Compound; System; Method; Remark; Result
a-GaZnO (Ga:Zn = 2:1); "Ga atom (bonded to 4 O; 3.49 Å from the defect) at an O vacancy holding one H (charge -1; as H on metal; the missing O was bonded to 3 Ga; nearest metals Ga at 1.6 Å, Ga at 1.7 Å, Ga at 2.2 Å, Zn at 3.3 Å and Ga at 3.5 Å)"; LAK on r2SCAN geometries; "such values missed their lab check; a learned potential made the glass; metals trap two of the electrons"; ⁷¹Ga quadrupole coupling C_Q (eQV_zz/h) 30.7 MHz
a-GaZnO (Ga:Zn = 5:1); "Ga atom (bonded to 5 O; 3.53 Å from the defect) at an O vacancy holding two H (charge +2; as one H on metal and a hydroxyl; the missing O was bonded to 3 Ga; nearest metals Ga at 1.8 Å, Ga at 2.0 Å, Ga at 2.2 Å, Ga at 3.1 Å and Zn at 3.6 Å)"; LAK on r2SCAN geometries; "such values missed their lab check; a learned potential made the glass"; ⁷¹Ga quadrupole coupling C_Q (eQV_zz/h) 11.7 MHz
a-InGaO (In:Ga = 1:5); "Ga atom (neighbours O at 1.83, 1.84, 1.99 and 2.26 Å; H at 1.57 Å; nearest metal In at 3.05 Å; 1.57 Å from the defect) at interstitial H (charge -1; as H on metal; nearest metals Ga at 1.6 Å, In at 2.1 Å, Ga at 3.0 Å, Ga at 3.0 Å and Ga at 3.3 Å)"; HSE06 on r2SCAN geometries; "such values missed their lab check; a learned potential made the glass; usually not the lowest form at this charge; the sign means little, as η is near 1"; "⁷¹Ga quadrupole coupling C_Q (eQV_zz/h) -25.1 MHz; quadrupolar asymmetry parameter ηQ 0.95"
a-InGaO (In:Ga = 1:1); Ga atom (bonded to 4 O at 1.79 to 1.88 Å), quenched structure 8, no defects; r2SCAN with semicore states; "such values missed their lab check; a learned potential made the glass"; ⁷¹Ga quadrupole coupling C_Q (eQV_zz/h) -21.0 MHz
In-Ga-Zn oxide (amorphous, 1:2:1 metal atomic ratio); "Ga atom (bonded to 5 O; 3.98 Å from the defect) at an O vacancy with two H 2.2 and 4.7 Å away (charge +2; as one H on metal and a hydroxyl; the missing O was bonded to 2 In, 1 Ga and 1 Zn; the metals nearest to the vacant site are Zn at 2.0 Å, Ga at 2.1 Å, In at 2.5 Å, In at 2.9 Å and Ga at 3.2 Å)"; HSE06 on r2SCAN geometries; "such values missed their lab check; a learned potential made the glass"; ⁷¹Ga quadrupole coupling C_Q (eQV_zz/h) 15.2 MHz
In-Ga-Zn oxide (amorphous, 3:2:1 metal atomic ratio); "Ga atom (bonded to 5 O; to 6 O without the defect; 3.68 Å from the defect) at interstitial H (charge -1; as H on metal; nearest metals Ga at 1.7 Å, In at 2.1 Å, In at 2.1 Å, In at 2.9 Å and Ga at 3.2 Å)"; LAK on r2SCAN geometries; "such values missed their lab check; a learned potential made the glass; usually not the lowest form at this charge"; ⁷¹Ga quadrupole coupling C_Q (eQV_zz/h) -17.7 MHz
In-Ga-Zn oxide (amorphous, 2:1:3 metal atomic ratio); "Ga atom (bonded to 5 O; 3.07 Å from the defect) at an O vacancy (charge +2; the missing O was bonded to 3 In and 1 Ga; nearest metals In at 2.2 Å, In at 2.3 Å, In at 2.5 Å, Ga at 2.6 Å and Ga at 3.1 Å)"; HSE06 on r2SCAN geometries; "such values missed their lab check; a learned potential made the glass"; ⁷¹Ga quadrupole coupling C_Q (eQV_zz/h) 6.4 MHz
amorphous Ga-Zn oxide (Ga:Zn = 1:2); "Ga atom (bonded to 4 O; to 5 O without the defect; 2.38 Å from the defect) at an O vacancy (charge 0; the missing O was bonded to 2 Ga and 1 Zn; nearest metals Zn at 1.5 Å, Ga at 1.9 Å, Ga at 2.4 Å, Ga at 2.9 Å and Zn at 3.2 Å)"; r2SCAN; "such values missed their lab check; a learned potential made the glass; includes a lasting rearrangement of the glass"; "⁷¹Ga quadrupole coupling C_Q (eQV_zz/h) 30.6 MHz; quadrupolar asymmetry parameter ηQ 0.12"
In-Ga-Zn oxide (amorphous, 1:3:6 metal atomic ratio); Ga atom (bonded to 4 O at 1.79 to 1.88 Å), quenched structure 7, no defects; r2SCAN with semicore states; "such values missed their lab check; a learned potential made the glass"; ⁷¹Ga quadrupole coupling C_Q (eQV_zz/h) -18.1 MHz
a-InGaO (In:Ga = 1:2); "Ga atom (neighbours O at 1.79, 1.83, 1.86 and 1.90 Å; nearest metal Ga at 2.92 Å; 2.4 Å from the defect) at interstitial H (charge +1; as a hydroxyl; nearest metals Ga at 2.4 Å, Ga at 2.4 Å, Ga at 3.0 Å, Ga at 3.1 Å and In at 3.4 Å)"; LAK on r2SCAN geometries; "such values missed their lab check; a learned potential made the glass"; "⁷¹Ga quadrupole coupling C_Q (eQV_zz/h) -16.1 MHz; quadrupolar asymmetry parameter ηQ 0.41"
amorphous Ga-Zn oxide (Ga:Zn = 1:1); "Ga atom (bonded to 4 O; 3.47 Å from the defect) at interstitial H (charge -1; as H on metal; nearest metals Ga at 1.5 Å, Zn at 2.1 Å, Ga at 2.7 Å, Zn at 2.9 Å and Ga at 3.1 Å)"; r2SCAN; "such values missed their lab check; a learned potential made the glass; usually not the lowest form at this charge; includes a lasting rearrangement of the glass"; "⁷¹Ga quadrupole coupling C_Q (eQV_zz/h) 13.8 MHz; quadrupolar asymmetry parameter ηQ 0.29"
In-Ga-Zn oxide (amorphous, 2:3:1 metal atomic ratio); "Ga atom (bonded to 4 O; to 5 O without the defect; 2.14 Å from the defect) at an O vacancy holding one H (charge -1; as H on metal; the missing O was bonded to 1 In, 1 Ga and 2 Zn; nearest metals Zn at 1.8 Å, Zn at 1.9 Å, Ga at 2.1 Å, In at 2.4 Å and In at 3.4 Å)"; r2SCAN; "such values missed their lab check; a learned potential made the glass; metals trap two of the electrons, and in HSE06 such forms are almost never as stable as charge +1"; "⁷¹Ga quadrupole coupling C_Q (eQV_zz/h) 47.4 MHz; quadrupolar asymmetry parameter ηQ 0.28"
In-Ga-Zn oxide (amorphous, 1:1:2 metal atomic ratio); Ga atom (bonded to 4 O at 1.79 to 1.92 Å), quenched structure 7, no defects; r2SCAN with semicore states; "such values missed their lab check; a learned potential made the glass"; ⁷¹Ga quadrupole coupling C_Q (eQV_zz/h) 29.2 MHz
In-Ga-Zn oxide (amorphous, 1:4:1 metal atomic ratio); Ga atom (bonded to 4 O at 1.84 to 1.89 Å), quenched structure 5, no defects; LAK on r2SCAN geometries; "such values missed their lab check; a learned potential made the glass"; ⁷¹Ga quadrupole coupling C_Q (eQV_zz/h) -12.6 MHz
amorphous In-Ga oxide (In:Ga = 2:1); Ga atom (bonded to 5 O at 1.88 to 2.02 Å), defect-free, quenched sample 7; LAK on r2SCAN geometries; "such values missed their lab check; a learned potential made the glass"; ⁷¹Ga quadrupole coupling C_Q (eQV_zz/h) 14.8 MHz
glassy Ga2O3; "Ga atom (bonded to 5 O; 3.50 Å from the defect) at an O vacancy holding two H (charge +2; as one H on metal and a hydroxyl; the missing O was bonded to 3 Ga; nearest metals Ga at 1.7 Å, Ga at 2.1 Å, Ga at 2.9 Å, Ga at 3.3 Å and Ga at 3.4 Å)"; HSE06 on r2SCAN geometries; "such values missed their lab check; a learned potential made the glass"; ⁷¹Ga quadrupole coupling C_Q (eQV_zz/h) 8.8 MHz
amorphous In-Ga-Zn oxide (In:Ga:Zn = 2:1:1); "Ga atom (bonded to 5 O; 3.56 Å from the defect) at an O vacancy holding one H (charge -1; as H on metal; the missing O was bonded to 1 Ga and 2 Zn; nearest metals Zn at 1.6 Å, Ga at 1.6 Å, Zn at 2.6 Å, Zn at 2.7 Å and Zn at 3.4 Å)"; r2SCAN; "such values missed their lab check; a learned potential made the glass; it may ionize in a larger cell; metals trap two of the electrons, and in HSE06 such forms are almost never as stable as charge +1"; "⁷¹Ga quadrupole coupling C_Q (eQV_zz/h) 15.5 MHz; quadrupolar asymmetry parameter ηQ 0.34"
In-Ga-Zn oxide (amorphous, 1:3:2 metal atomic ratio); "Ga atom (bonded to 4 O; 2.67 Å from the defect) at interstitial H (charge -1; as a hydroxyl; nearest metals Ga at 2.4 Å, Ga at 2.7 Å, Ga at 2.7 Å, Zn at 2.7 Å and Zn at 2.7 Å)"; HSE06 on r2SCAN geometries; "such values missed their lab check; a learned potential made the glass; metals trap two of the electrons, and in HSE06 such forms are almost never as stable as charge +1; includes a lasting rearrangement of the glass; the sign means little, as η is near 1"; ⁷¹Ga quadrupole coupling C_Q (eQV_zz/h) 26.2 MHz